Relaxed structures from a DFT study of these cases:
- a 2-atom Mg cluster on hydroxylated monoclinic HfO2(-111), with 2.3 terminal OH and 2.3 bridging OH per nm²
- a single Mg adatom on hydroxylated monoclinic HfO2(-111), with 2.3 terminal OH and 2.3 bridging OH per nm²
- a 3-atom Mg cluster on hydroxylated monoclinic HfO2(-111), with 2.3 terminal OH and 2.3 bridging OH per nm²
- a 4-atom Mg cluster on hydroxylated monoclinic HfO2(-111), with 2.3 terminal OH and 2.3 bridging OH per nm²
- a 5-atom Mg cluster on hydroxylated monoclinic HfO2(-111), with 2.3 terminal OH and 2.3 bridging OH per nm²
- a 6-atom Mg cluster on hydroxylated monoclinic HfO2(-111), with 2.3 terminal OH and 2.3 bridging OH per nm²

They can include metastable forms and reference structures, such as a clean host or a free molecule. Learned potentials proposed many of the starting structures, and made any amorphous part.

A slab (H12Hf36Mg3O78), relaxed in PBEsol with the first 45 atoms held:
129
Lattice="11.8704 0 0 -4.9449 11.0328 0 0 0 29.8" pbc="T T F"
H 5.752 0.768 2.002
H 0.146 4.445 2.002
H 6.412 8.123 2.002
O 6.536 0.736 2.554
O 0.931 4.414 2.554
O 7.197 8.091 2.554
H 7.313 2.318 2.788
H 1.708 5.995 2.788
H -3.897 9.673 2.788
O 7.826 3.063 3.194
O 2.221 6.74 3.194
O -3.384 10.418 3.194
O 10.59 0.437 3.717
O 4.985 4.115 3.717
O -0.62 7.792 3.717
O 4.18 0.523 3.891
O -1.425 4.201 3.891
O 4.84 7.878 3.891
O 1.743 1.993 4.308
Hf 9.5 2.306 4.263
O 8.008 5.67 4.308
Hf 3.895 5.984 4.263
O 2.403 9.348 4.308
Hf -1.71 9.662 4.263
Hf 6.26 0.164 4.484
O 8.253 0.694 4.527
Hf 3.756 2.563 4.467
Hf 0.655 3.842 4.484
O 2.648 4.372 4.527
Hf -1.849 6.241 4.467
Hf 6.92 7.519 4.484
O -2.957 8.05 4.527
Hf 4.416 9.918 4.467
Hf 0.508 0.409 4.787
Hf 6.773 4.087 4.787
Hf 1.168 7.764 4.787
O 5.818 2.115 5.187
O 0.212 5.793 5.187
O 6.478 9.47 5.187
O -0.556 2.245 5.378
O 5.71 5.923 5.378
O 0.105 9.6 5.378
O 8.502 3.201 5.728
O 2.897 6.879 5.728
O -2.708 10.556 5.728
O 3.696 2.767 6.432
O -1.896 6.459 6.429
O 4.367 10.145 6.435
O 6.617 0.163 6.807
O 1.012 3.824 6.795
O 7.276 7.518 6.779
O 0.204 0.3 6.937
O 6.471 3.974 6.939
O 0.87 7.659 6.944
Hf 5.481 1.979 7.302
Hf -0.109 5.651 7.288
Hf 6.15 9.335 7.286
Hf 5.999 5.967 7.533
O 4.217 0.406 7.603
Hf -0.27 2.283 7.552
O -1.386 4.091 7.59
O 4.876 7.77 7.571
Hf 0.4 9.649 7.579
O 9.618 1.683 7.688
Hf 8.51 3.492 7.734
O 4.032 5.356 7.71
Hf 2.901 7.175 7.744
O -1.574 9.047 7.706
Hf -2.702 10.854 7.765
Hf 8.358 0.119 8.006
Hf 2.771 3.784 7.997
Hf -2.842 7.495 7.969
O 8.043 5.481 8.309
O 2.443 9.157 8.338
O 1.736 1.789 8.369
O 7.231 1.965 8.548
O 1.634 5.628 8.507
O -3.975 9.314 8.512
O -1.06 6.669 8.834
O 4.524 2.922 8.854
O 5.201 10.333 8.855
O 6.034 6.323 9.55
O -0.319 2.549 9.594
O 0.429 9.947 9.613
O 8.813 3.553 9.896
O 3.208 7.225 9.904
O -2.41 10.895 9.96
O 8.022 0 10.107
O 2.4 3.657 10.077
O -3.182 7.341 10.052
Hf 7.78 5.393 10.421
Hf 1.42 1.678 10.516
Hf 2.143 9.029 10.495
Hf 7.621 2.002 10.767
O 6.44 3.887 10.833
O -0.02 5.06 10.77
Hf 1.97 5.605 10.784
Hf -1.11 6.898 10.792
O 6.278 8.732 10.797
Hf -3.605 9.272 10.821
Hf 5.148 10.552 10.815
Hf 4.424 3.266 10.86
O 0.234 0.077 11.037
O 5.648 1.444 11.015
Hf 4.997 7.165 11.014
O 0.911 7.421 10.98
Hf -1.276 3.475 11.085
Hf -0.612 10.85 11.128
O 4.051 5.296 11.34
O 9.632 1.512 11.381
O -1.547 8.903 11.376
O -2.344 5.373 11.545
O 3.204 1.694 11.589
O 3.936 9.004 11.569
O 0.396 2.727 12.108
O 1.141 9.965 12.059
O 6.655 6.246 12.169
H 0.956 3.517 12.469
H 7.205 7.036 12.543
O 7.823 2.932 12.672
O 1.763 4.868 12.682
O 7.983 8.472 12.692
H 1.159 9.913 13.027
Mg 6.244 4.191 13.073
H 2.603 4.717 13.161
H -3.1 8.473 13.262
H 8.344 2.489 13.368
Mg 4.304 1.69 13.589
Mg 6.447 2.401 15.77

A slab (H12Hf36Mg3O78), relaxed in rev-vdW-DF2 with the first 45 atoms held:
129
Lattice="11.8704 0 0 -4.9449 11.0328 0 0 0 29.8" pbc="T T F"
H 5.752 0.768 2.002
H 0.146 4.445 2.002
H 6.412 8.123 2.002
O 6.536 0.736 2.554
O 0.931 4.414 2.554
O 7.197 8.091 2.554
H 7.313 2.318 2.788
H 1.708 5.995 2.788
H -3.897 9.673 2.788
O 7.826 3.063 3.194
O 2.221 6.74 3.194
O -3.384 10.418 3.194
O 10.59 0.437 3.717
O 4.985 4.115 3.717
O -0.62 7.792 3.717
O 4.18 0.523 3.891
O -1.425 4.201 3.891
O 4.84 7.878 3.891
O 1.743 1.993 4.308
Hf 9.5 2.306 4.263
O 8.008 5.67 4.308
Hf 3.895 5.984 4.263
O 2.403 9.348 4.308
Hf -1.71 9.662 4.263
Hf 6.26 0.164 4.484
O 8.253 0.694 4.527
Hf 3.756 2.563 4.467
Hf 0.655 3.842 4.484
O 2.648 4.372 4.527
Hf -1.849 6.241 4.467
Hf 6.92 7.519 4.484
O -2.957 8.05 4.527
Hf 4.416 9.918 4.467
Hf 0.508 0.409 4.787
Hf 6.773 4.087 4.787
Hf 1.168 7.764 4.787
O 5.818 2.115 5.187
O 0.212 5.793 5.187
O 6.478 9.47 5.187
O -0.556 2.245 5.378
O 5.71 5.923 5.378
O 0.105 9.6 5.378
O 8.502 3.201 5.728
O 2.897 6.879 5.728
O -2.708 10.556 5.728
O 3.691 2.765 6.448
O -1.903 6.455 6.444
O 4.362 10.14 6.449
O 6.621 0.162 6.823
O 1.016 3.82 6.813
O 7.28 7.513 6.795
O 0.201 0.297 6.956
O 6.468 3.969 6.959
O 0.865 7.654 6.962
Hf 5.479 1.982 7.326
Hf -0.108 5.654 7.31
Hf 6.152 9.336 7.308
O 4.215 0.404 7.628
Hf -0.27 2.278 7.581
O -1.387 4.089 7.621
Hf 5.998 5.962 7.56
O 4.876 7.767 7.6
Hf 0.399 9.644 7.605
O 9.616 1.674 7.7
O 4.03 5.345 7.723
O -1.576 9.037 7.719
Hf 8.51 3.486 7.751
Hf 2.899 7.166 7.763
Hf -2.704 10.846 7.784
Hf 8.357 0.106 8.033
Hf 2.767 3.772 8.034
Hf -2.845 7.484 8.003
O 8.046 5.475 8.345
O 1.74 1.783 8.403
O 2.443 9.15 8.367
O 1.629 5.622 8.545
O -3.979 9.307 8.545
O 7.227 1.958 8.588
O 4.524 2.913 8.901
O -1.056 6.665 8.878
O 5.207 10.328 8.897
O -0.326 2.527 9.639
O 6.025 6.3 9.593
O 0.42 9.934 9.654
O 8.822 3.543 9.933
O 3.211 7.216 9.94
O -2.405 10.884 10.001
O 2.394 3.646 10.137
O -3.184 7.333 10.109
O 3.074 11.017 10.15
Hf 7.778 5.377 10.469
Hf 2.139 9.024 10.54
Hf 1.425 1.664 10.562
Hf 7.615 1.986 10.817
O -0.024 5.04 10.813
O 6.28 8.709 10.842
Hf 4.427 3.248 10.926
O 6.442 3.87 10.886
Hf 1.967 5.596 10.853
Hf -1.112 6.885 10.851
Hf -3.605 9.262 10.897
Hf 5.149 10.537 10.872
O 0.909 7.419 11.046
O 0.233 0.068 11.1
O 5.648 1.423 11.061
Hf -1.287 3.46 11.146
Hf 4.988 7.149 11.072
Hf -0.615 10.836 11.2
O 9.631 1.494 11.447
O 4.047 5.281 11.41
O -1.538 8.89 11.449
O -2.353 5.358 11.623
O 3.931 8.986 11.644
O 3.196 1.678 11.666
O 1.165 9.973 12.136
O 0.387 2.698 12.19
O 6.65 6.211 12.249
H 0.926 3.462 12.577
O 7.827 2.909 12.74
H 7.184 6.97 12.653
O 1.742 4.943 12.783
O 7.983 8.54 12.798
H 1.146 9.74 13.076
Mg 6.244 4.162 13.177
H 2.562 4.832 13.301
H 8.368 2.452 13.406
H -3.114 8.574 13.386
Mg 4.241 1.652 13.724
Mg 6.437 2.406 15.981

A slab (H12Hf36Mg4O78), relaxed in r2SCAN+rVV10 with the first 45 atoms held:
130
Lattice="11.8704 0 0 -4.9449 11.0328 0 0 0 29.8" pbc="T T F"
H 5.752 0.768 2.002
H 0.146 4.445 2.002
H 6.412 8.123 2.002
O 6.536 0.736 2.554
O 0.931 4.414 2.554
O 7.197 8.091 2.554
H 7.313 2.318 2.788
H 1.708 5.995 2.788
H -3.897 9.673 2.788
O 7.826 3.063 3.194
O 2.221 6.74 3.194
O -3.384 10.418 3.194
O 10.59 0.437 3.717
O 4.985 4.115 3.717
O -0.62 7.792 3.717
O 4.18 0.523 3.891
O -1.425 4.201 3.891
O 4.84 7.878 3.891
O 1.743 1.993 4.308
Hf 9.5 2.306 4.263
O 8.008 5.67 4.308
Hf 3.895 5.984 4.263
O 2.403 9.348 4.308
Hf -1.71 9.662 4.263
Hf 6.26 0.164 4.484
O 8.253 0.694 4.527
Hf 3.756 2.563 4.467
Hf 0.655 3.842 4.484
O 2.648 4.372 4.527
Hf -1.849 6.241 4.467
Hf 6.92 7.519 4.484
O -2.957 8.05 4.527
Hf 4.416 9.918 4.467
Hf 0.508 0.409 4.787
Hf 6.773 4.087 4.787
Hf 1.168 7.764 4.787
O 5.818 2.115 5.187
O 0.212 5.793 5.187
O 6.478 9.47 5.187
O -0.556 2.245 5.378
O 5.71 5.923 5.378
O 0.105 9.6 5.378
O 8.502 3.201 5.728
O 2.897 6.879 5.728
O -2.708 10.556 5.728
O 3.695 2.761 6.431
O -1.902 6.453 6.436
O 4.365 10.115 6.431
O 6.604 0.148 6.789
O 1.01 3.837 6.795
O 7.278 7.511 6.806
O 0.205 0.291 6.943
O 6.467 3.978 6.944
O 0.866 7.655 6.946
Hf 5.491 1.978 7.288
Hf -0.121 5.672 7.306
Hf 6.159 9.329 7.293
Hf -0.27 2.28 7.54
O 4.221 0.411 7.627
O -1.38 4.088 7.598
Hf 5.995 5.962 7.587
O 4.888 7.768 7.616
Hf 0.377 9.634 7.582
O 9.627 1.676 7.672
Hf 8.514 3.498 7.739
O 4.014 5.362 7.684
Hf 2.919 7.179 7.741
O -1.597 9.034 7.686
Hf -2.693 10.846 7.754
Hf 8.362 0.116 7.964
Hf 2.755 3.792 7.975
Hf -2.835 7.452 8.011
O 1.765 1.789 8.341
O 8.046 5.473 8.333
O 2.43 9.158 8.331
O 7.231 1.951 8.496
O 1.639 5.65 8.527
O -3.98 9.305 8.54
O 4.54 2.997 8.832
O 5.206 10.337 8.848
O -1.053 6.654 8.867
O -0.277 2.562 9.568
O 5.994 6.206 9.615
O 0.357 9.854 9.618
O 8.801 3.506 9.886
O 3.211 7.246 9.947
O -2.417 10.894 9.951
O 2.388 3.653 10.061
O -3.197 7.322 10.114
O 3.087 11.026 10.051
Hf 1.467 1.692 10.486
Hf 7.715 5.335 10.477
Hf 2.103 9.051 10.452
Hf 2.021 5.617 10.74
O 5.596 1.391 10.766
Hf 7.587 1.937 10.755
Hf 4.491 3.216 10.789
O 0.02 5.07 10.821
Hf -3.65 9.297 10.762
Hf 5.142 10.604 10.802
O 0.215 0.114 10.942
Hf -1.15 6.841 10.896
O 6.233 8.771 10.861
Hf -1.269 3.472 11.035
O 6.514 3.74 11
O 0.925 7.449 11.097
Hf -0.642 10.9 11.145
Hf 4.974 7.183 11.169
O 4.024 5.186 11.322
O 9.654 1.585 11.398
O -1.582 8.9 11.354
O 9.503 5.261 11.542
O 3.243 1.717 11.55
O 3.862 9.114 11.63
O 0.403 2.685 12.112
O 6.728 6.309 12.065
O 1.23 10.152 12.065
H 1.765 10.991 12.31
H 0.918 3.357 12.59
O 7.339 1.304 12.706
O 1.769 5.322 12.839
O -3.667 9.025 12.836
H 6.744 6.075 12.995
H 8.155 1.22 13.209
H 2.65 5.301 13.24
H 7.353 8.895 13.273
Mg -1.78 8.849 13.4
Mg 0.7 6.916 13.474
Mg 3.658 8.411 13.709
Mg 0.832 9.821 14.076

A slab (H12Hf36Mg4O78), relaxed in r2SCAN+rVV10 with the first 45 atoms held:
130
Lattice="11.8704 0 0 -4.9449 11.0328 0 0 0 29.8" pbc="T T F"
H 5.752 0.768 2.002
H 0.146 4.445 2.002
H 6.412 8.123 2.002
O 6.536 0.736 2.554
O 0.931 4.414 2.554
O 7.197 8.091 2.554
H 7.313 2.318 2.788
H 1.708 5.995 2.788
H -3.897 9.673 2.788
O 7.826 3.063 3.194
O 2.221 6.74 3.194
O -3.384 10.418 3.194
O 10.59 0.437 3.717
O 4.985 4.115 3.717
O -0.62 7.792 3.717
O 4.18 0.523 3.891
O -1.425 4.201 3.891
O 4.84 7.878 3.891
O 1.743 1.993 4.308
Hf 9.5 2.306 4.263
O 8.008 5.67 4.308
Hf 3.895 5.984 4.263
O 2.403 9.348 4.308
Hf -1.71 9.662 4.263
Hf 6.26 0.164 4.484
O 8.253 0.694 4.527
Hf 3.756 2.563 4.467
Hf 0.655 3.842 4.484
O 2.648 4.372 4.527
Hf -1.849 6.241 4.467
Hf 6.92 7.519 4.484
O -2.957 8.05 4.527
Hf 4.416 9.918 4.467
Hf 0.508 0.409 4.787
Hf 6.773 4.087 4.787
Hf 1.168 7.764 4.787
O 5.818 2.115 5.187
O 0.212 5.793 5.187
O 6.478 9.47 5.187
O -0.556 2.245 5.378
O 5.71 5.923 5.378
O 0.105 9.6 5.378
O 8.502 3.201 5.728
O 2.897 6.879 5.728
O -2.708 10.556 5.728
O 3.704 2.759 6.434
O -1.911 6.435 6.431
O 4.361 10.129 6.436
O 6.617 0.156 6.808
O 1.003 3.825 6.792
O 7.276 7.511 6.793
O 0.205 0.3 6.943
O 6.47 3.97 6.942
O 0.861 7.654 6.942
Hf 5.495 1.975 7.299
Hf -0.113 5.652 7.29
Hf 6.143 9.347 7.306
Hf 5.997 5.956 7.541
O 4.226 0.412 7.621
Hf -0.281 2.278 7.579
O -1.384 4.088 7.627
O 4.884 7.766 7.597
Hf 0.39 9.637 7.581
O 9.614 1.679 7.681
O 4.024 5.354 7.672
Hf 2.909 7.176 7.739
O -1.592 9.037 7.676
Hf -2.689 10.854 7.74
Hf 8.516 3.491 7.752
Hf 8.377 0.1 8.009
Hf 2.763 3.793 7.971
Hf -2.85 7.469 7.971
O 1.772 1.799 8.332
O 8.032 5.465 8.344
O 2.437 9.15 8.335
O 7.232 1.953 8.539
O 1.628 5.63 8.498
O -3.97 9.325 8.523
O -1.063 6.676 8.831
O 4.551 2.986 8.858
O 5.214 10.335 8.866
O -0.309 2.488 9.615
O 5.99 6.239 9.57
O 0.368 9.857 9.613
O 8.795 3.536 9.95
O 3.204 7.184 9.883
O -2.401 10.906 9.939
O 2.426 3.668 10.055
O -3.213 7.332 10.06
O 3.062 10.999 10.11
Hf 1.436 1.688 10.449
Hf 7.732 5.365 10.489
Hf 2.108 9.011 10.475
Hf -3.58 9.286 10.739
O 5.577 1.404 10.847
Hf 7.563 1.942 10.757
Hf 4.482 3.246 10.828
O -0.009 5.069 10.761
Hf 1.989 5.615 10.75
Hf -1.111 6.893 10.789
O 6.285 8.746 10.818
Hf 5.112 10.515 10.898
O 6.487 3.785 10.957
Hf 4.997 7.15 11.037
O 0.908 7.419 10.985
O 0.268 0.088 11.128
Hf -1.3 3.548 11.142
Hf -0.621 10.848 11.153
O -1.579 8.866 11.341
O 9.621 1.537 11.351
O 4.049 5.265 11.392
O -2.362 5.396 11.548
O 3.892 8.947 11.54
O 3.197 1.735 11.6
O 0.572 2.8 12.052
O 6.67 6.361 12.111
O 1.113 9.97 12.077
H 1.112 3.647 12.301
H 7.179 7.033 12.595
O 1.731 4.955 12.696
O 7.534 1.623 12.841
O -3.834 9.009 12.835
H 1.572 10.467 12.762
H 2.537 4.849 13.213
H -2.959 8.952 13.244
H 6.705 1.774 13.319
Mg 9.448 1.48 13.398
Mg 7.038 10.675 13.398
Mg 3.083 1.312 13.695
Mg 0.176 2.52 14.075

A slab (H12Hf36Mg4O78), relaxed in r2SCAN+rVV10 with the first 45 atoms held:
130
Lattice="11.8704 0 0 -4.9449 11.0328 0 0 0 29.8" pbc="T T F"
H 5.752 0.768 2.002
H 0.146 4.445 2.002
H 6.412 8.123 2.002
O 6.536 0.736 2.554
O 0.931 4.414 2.554
O 7.197 8.091 2.554
H 7.313 2.318 2.788
H 1.708 5.995 2.788
H -3.897 9.673 2.788
O 7.826 3.063 3.194
O 2.221 6.74 3.194
O -3.384 10.418 3.194
O 10.59 0.437 3.717
O 4.985 4.115 3.717
O -0.62 7.792 3.717
O 4.18 0.523 3.891
O -1.425 4.201 3.891
O 4.84 7.878 3.891
O 1.743 1.993 4.308
Hf 9.5 2.306 4.263
O 8.008 5.67 4.308
Hf 3.895 5.984 4.263
O 2.403 9.348 4.308
Hf -1.71 9.662 4.263
Hf 6.26 0.164 4.484
O 8.253 0.694 4.527
Hf 3.756 2.563 4.467
Hf 0.655 3.842 4.484
O 2.648 4.372 4.527
Hf -1.849 6.241 4.467
Hf 6.92 7.519 4.484
O -2.957 8.05 4.527
Hf 4.416 9.918 4.467
Hf 0.508 0.409 4.787
Hf 6.773 4.087 4.787
Hf 1.168 7.764 4.787
O 5.818 2.115 5.187
O 0.212 5.793 5.187
O 6.478 9.47 5.187
O -0.556 2.245 5.378
O 5.71 5.923 5.378
O 0.105 9.6 5.378
O 8.502 3.201 5.728
O 2.897 6.879 5.728
O -2.708 10.556 5.728
O 3.694 2.758 6.431
O -1.904 6.453 6.436
O 4.363 10.113 6.431
O 6.606 0.147 6.79
O 1.011 3.834 6.794
O 7.279 7.509 6.807
O 0.204 0.293 6.94
O 6.467 3.979 6.942
O 0.866 7.656 6.942
Hf 5.491 1.974 7.289
Hf -0.122 5.669 7.306
Hf 6.158 9.328 7.295
Hf -0.268 2.278 7.54
O 4.222 0.41 7.628
O -1.381 4.089 7.595
Hf 5.996 5.961 7.585
O 4.887 7.768 7.616
Hf 0.379 9.632 7.581
O 9.629 1.677 7.672
Hf 8.513 3.5 7.737
O 4.015 5.361 7.684
Hf 2.917 7.181 7.74
O -1.594 9.033 7.683
Hf -2.695 10.845 7.753
Hf 8.365 0.118 7.964
Hf 2.756 3.794 7.971
Hf -2.834 7.457 8.01
O 1.767 1.784 8.344
O 8.044 5.471 8.337
O 2.433 9.154 8.334
O 7.232 1.953 8.495
O 1.637 5.651 8.523
O -3.979 9.308 8.534
O 4.544 2.998 8.829
O 5.209 10.339 8.848
O -1.051 6.655 8.868
O -0.277 2.565 9.567
O 5.989 6.202 9.618
O 0.355 9.844 9.618
O 8.808 3.505 9.883
O 3.21 7.237 9.946
O -2.414 10.886 9.954
O 3.089 11.026 10.049
O 2.389 3.653 10.056
O -3.198 7.324 10.109
Hf 1.468 1.687 10.486
Hf 7.719 5.33 10.476
Hf 2.1 9.046 10.455
Hf 7.595 1.934 10.749
Hf 2.027 5.609 10.739
O 5.598 1.389 10.761
Hf 4.495 3.213 10.786
O 0.021 5.068 10.817
Hf -3.646 9.294 10.768
Hf 5.144 10.604 10.806
O 0.216 0.115 10.94
Hf -1.151 6.839 10.896
O 6.236 8.77 10.851
Hf -1.264 3.472 11.035
O 6.518 3.736 10.992
O 0.93 7.443 11.121
Hf -0.638 10.901 11.143
Hf 4.982 7.18 11.159
O 4.027 5.182 11.328
O 9.655 1.584 11.396
O -1.579 8.89 11.356
O 3.244 1.718 11.546
O 9.5 5.264 11.542
O 3.861 9.109 11.621
O 0.407 2.683 12.11
O 6.725 6.305 12.058
O 1.236 10.155 12.056
H 1.774 11.001 12.306
H 0.918 3.361 12.585
O 7.335 1.283 12.699
O 1.769 5.317 12.832
O -3.66 9.052 12.84
H 6.838 6.202 13.004
H 8.146 1.187 13.211
H 2.646 5.272 13.237
H 7.361 9.018 13.3
Mg 0.761 6.973 13.418
Mg -1.764 8.841 13.401
Mg 3.698 8.53 13.692
Mg 0.838 9.861 14.076

A slab (H12Hf36Mg4O78), relaxed in r2SCAN+rVV10 with the first 45 atoms held:
130
Lattice="11.8704 0 0 -4.9449 11.0328 0 0 0 29.8" pbc="T T F"
H 5.752 0.768 2.002
H 0.146 4.445 2.002
H 6.412 8.123 2.002
O 6.536 0.736 2.554
O 0.931 4.414 2.554
O 7.197 8.091 2.554
H 7.313 2.318 2.788
H 1.708 5.995 2.788
H -3.897 9.673 2.788
O 7.826 3.063 3.194
O 2.221 6.74 3.194
O -3.384 10.418 3.194
O 10.59 0.437 3.717
O 4.985 4.115 3.717
O -0.62 7.792 3.717
O 4.18 0.523 3.891
O -1.425 4.201 3.891
O 4.84 7.878 3.891
O 1.743 1.993 4.308
Hf 9.5 2.306 4.263
O 8.008 5.67 4.308
Hf 3.895 5.984 4.263
O 2.403 9.348 4.308
Hf -1.71 9.662 4.263
Hf 6.26 0.164 4.484
O 8.253 0.694 4.527
Hf 3.756 2.563 4.467
Hf 0.655 3.842 4.484
O 2.648 4.372 4.527
Hf -1.849 6.241 4.467
Hf 6.92 7.519 4.484
O -2.957 8.05 4.527
Hf 4.416 9.918 4.467
Hf 0.508 0.409 4.787
Hf 6.773 4.087 4.787
Hf 1.168 7.764 4.787
O 5.818 2.115 5.187
O 0.212 5.793 5.187
O 6.478 9.47 5.187
O -0.556 2.245 5.378
O 5.71 5.923 5.378
O 0.105 9.6 5.378
O 8.502 3.201 5.728
O 2.897 6.879 5.728
O -2.708 10.556 5.728
O 3.702 2.791 6.438
O -1.897 6.465 6.434
O 4.38 10.154 6.428
O 6.611 0.167 6.795
O 1.028 3.84 6.809
O 7.289 7.512 6.795
O 0.208 0.299 6.946
O 6.464 3.978 6.943
O 0.863 7.655 6.954
Hf 5.476 1.99 7.313
Hf -0.113 5.664 7.307
Hf 6.159 9.332 7.287
Hf -0.263 2.296 7.541
O -1.389 4.087 7.547
Hf 5.997 5.966 7.542
O 4.875 7.774 7.547
O 4.208 0.406 7.567
Hf 0.386 9.654 7.589
O 9.637 1.683 7.702
Hf 8.515 3.499 7.739
O 4.027 5.357 7.72
Hf 2.907 7.179 7.726
O -1.58 9.03 7.731
Hf -2.691 10.85 7.756
Hf 8.361 0.131 7.968
Hf 2.778 3.78 8.027
Hf -2.827 7.452 8.006
O 1.758 1.797 8.35
O 8.027 5.471 8.336
O 2.459 9.175 8.289
O 7.236 1.959 8.519
O 1.632 5.647 8.547
O -3.98 9.305 8.537
O 4.508 2.891 8.897
O -1.085 6.576 8.88
O 5.198 10.317 8.851
O -0.252 2.657 9.574
O 6.016 6.356 9.554
O 0.443 10.01 9.607
O 8.864 3.529 9.885
O 3.212 7.256 9.875
O -2.406 10.908 9.931
O 8.036 0.019 10.088
O 2.38 3.693 10.129
O -3.208 7.322 10.106
Hf 2.153 9.083 10.402
Hf 1.48 1.699 10.476
Hf 7.734 5.37 10.455
O 6.487 3.808 10.712
Hf 7.631 1.994 10.754
Hf 2.006 5.686 10.752
Hf -3.623 9.306 10.75
Hf 5.157 10.568 10.802
Hf 4.477 3.267 10.93
Hf -1.164 6.86 10.905
O 0.861 7.517 10.856
O 6.277 8.742 10.86
O 0.236 0.102 10.979
O 0.066 5.077 11.016
Hf 4.97 7.178 11.026
O 5.71 1.397 11.119
Hf -1.258 3.485 11.07
Hf -0.649 10.926 11.173
O 4.031 5.26 11.309
O -1.564 8.914 11.272
O 9.68 1.538 11.394
O 3.23 1.696 11.501
O 3.922 9.047 11.543
O 9.484 5.284 11.551
O 0.372 2.607 12.144
O 6.556 6.256 12.143
O 1.173 9.764 12.182
H 6.259 5.51 12.698
O 2.204 6.468 12.744
H 0.214 1.923 12.803
O 7.69 2.452 12.809
O -3.706 8.725 12.768
H 1.586 10.375 12.824
H 7.48 8.08 12.973
Mg 0.799 7.824 13.077
H 8.451 2.055 13.24
H 2.769 5.967 13.34
Mg -1.844 8.852 13.38
Mg 5.886 2.466 13.687
Mg -0.314 10.989 14.627

A slab (H12Hf36Mg4O78), relaxed in PBEsol with the first 45 atoms held:
130
Lattice="11.8704 0 0 -4.9449 11.0328 0 0 0 29.8" pbc="T T F"
H 5.752 0.768 2.002
H 0.146 4.445 2.002
H 6.412 8.123 2.002
O 6.536 0.736 2.554
O 0.931 4.414 2.554
O 7.197 8.091 2.554
H 7.313 2.318 2.788
H 1.708 5.995 2.788
H -3.897 9.673 2.788
O 7.826 3.063 3.194
O 2.221 6.74 3.194
O -3.384 10.418 3.194
O 10.59 0.437 3.717
O 4.985 4.115 3.717
O -0.62 7.792 3.717
O 4.18 0.523 3.891
O -1.425 4.201 3.891
O 4.84 7.878 3.891
O 1.743 1.993 4.308
Hf 9.5 2.306 4.263
O 8.008 5.67 4.308
Hf 3.895 5.984 4.263
O 2.403 9.348 4.308
Hf -1.71 9.662 4.263
Hf 6.26 0.164 4.484
O 8.253 0.694 4.527
Hf 3.756 2.563 4.467
Hf 0.655 3.842 4.484
O 2.648 4.372 4.527
Hf -1.849 6.241 4.467
Hf 6.92 7.519 4.484
O -2.957 8.05 4.527
Hf 4.416 9.918 4.467
Hf 0.508 0.409 4.787
Hf 6.773 4.087 4.787
Hf 1.168 7.764 4.787
O 5.818 2.115 5.187
O 0.212 5.793 5.187
O 6.478 9.47 5.187
O -0.556 2.245 5.378
O 5.71 5.923 5.378
O 0.105 9.6 5.378
O 8.502 3.201 5.728
O 2.897 6.879 5.728
O -2.708 10.556 5.728
O 3.705 2.762 6.431
O -1.911 6.443 6.431
O 4.367 10.136 6.433
O 6.617 0.16 6.807
O 1 3.83 6.79
O 7.278 7.515 6.795
O 0.208 0.302 6.941
O 6.474 3.971 6.938
O 0.864 7.654 6.939
Hf 5.495 1.969 7.287
Hf -0.118 5.652 7.283
Hf 6.147 9.343 7.297
Hf 6.001 5.961 7.541
O 4.224 0.412 7.612
Hf -0.278 2.283 7.581
O -1.389 4.089 7.617
O 4.883 7.765 7.584
Hf 0.392 9.638 7.583
O 9.616 1.682 7.694
O 4.026 5.356 7.678
Hf 2.906 7.176 7.738
O -1.592 9.042 7.681
Hf -2.694 10.858 7.745
Hf 8.512 3.492 7.753
Hf 8.376 0.103 8.008
Hf 2.758 3.799 7.966
Hf -2.848 7.479 7.982
O 1.767 1.809 8.333
O 8.026 5.467 8.349
O 2.446 9.153 8.327
O 7.227 1.956 8.542
O 1.624 5.63 8.5
O -3.968 9.329 8.527
O 4.55 2.981 8.845
O -1.066 6.67 8.829
O 5.211 10.324 8.86
O -0.309 2.511 9.615
O 5.987 6.251 9.571
O 0.37 9.852 9.606
O 3.206 7.181 9.884
O -2.393 10.93 9.947
O 8.792 3.54 9.953
O 2.435 3.678 10.047
O -3.214 7.335 10.066
O 3.06 11.004 10.099
Hf 1.434 1.705 10.46
Hf 7.734 5.371 10.491
Hf 2.101 9.011 10.466
Hf 7.572 1.947 10.747
Hf 1.989 5.623 10.741
Hf -3.568 9.305 10.75
Hf 4.476 3.249 10.795
O -0.003 5.081 10.778
Hf -1.116 6.896 10.785
O 6.294 8.755 10.839
O 5.573 1.424 10.876
Hf 5.114 10.516 10.877
O 6.482 3.792 10.964
Hf 5.003 7.158 11.041
O 0.909 7.421 10.994
O 0.27 0.096 11.113
Hf -1.292 3.553 11.145
Hf -0.616 10.86 11.159
O 9.615 1.534 11.338
O -1.57 8.87 11.321
O 4.048 5.265 11.412
O -2.358 5.396 11.548
O 3.899 8.956 11.525
O 3.198 1.763 11.634
O 0.557 2.808 12.055
O 6.678 6.377 12.113
O 1.136 9.986 12.064
H 1.124 3.687 12.334
H 7.196 7.09 12.559
O 1.735 4.906 12.686
H 1.636 10.565 12.67
O 7.521 1.547 12.829
O -3.829 8.992 12.841
H 2.581 4.795 13.154
H -2.931 8.996 13.237
H 6.682 1.685 13.307
Mg 9.445 1.518 13.398
Mg 6.929 10.593 13.447
Mg 2.936 0.95 13.682
Mg 0.181 2.457 14.093
